[TASK] As on Ga's site near the interface of Al2O3 on As-terminated In0.5Ga0.5As(001), 2.2 Å into the In0.5Ga0.5As from interface 2, the lower As-terminated (001) face of In0.5Ga0.5As against Al2O3, at a site bonded to 4 As (remark: one site in one model; the same calculation in HSE06 missed its lab check): +1/0 trap level above the In0.5Ga0.5As valence band edge = 0.13 eV